GaScLi2S4 in I-4 was studied in DFT-r2SCAN, where its electron effective mass equals 0.82 m₀.
CuRbS in P63/mmc was studied in vdW-DF-cx, where its electron effective mass equals 0.17 m₀.
Within DFT (LDA), K2CdCl4 in C2/m (remark: doubtful: it relaxed to a cell whose proportions differ from the given one's by over 8%) is found to have an electron effective mass of 0.39 m₀.
Within DFT-r2SCAN, SnHf2GeO8 in Cmm2 is found to have an electron effective mass of 0.46 m₀.
Within DFT-r2SCAN, NaSbSe3 in C2/m is found to have an electron effective mass of 0.26 m₀.
HfNa2Br6 in C2/m was studied in DFT-HSE06 (remark: doubtful), where its electron effective mass equals 1.55 m₀.
La2Ga2TeSe3 in Pm was studied in DFT-r2SCAN, where its electron effective mass equals 0.50 m₀.
InCd2KTe2Se2 in Fmm2 was studied in DFT-r2SCAN, where its electron effective mass equals 0.14 m₀.
Ca2SrBaAs2O in I4mm was studied in DFT-r2SCAN, where its electron effective mass equals 0.26 m₀.
Within DFT-r2SCAN, ScAlO3 in R32 is found to have an electron effective mass of 1.99 m₀.
NaGaSnS4 in I-4 was studied in DFT-HSE06, where its electron effective mass equals 0.39 m₀.
Within MN15-L, NaKS in P63/mmc is found to have an electron effective mass of 0.33 m₀.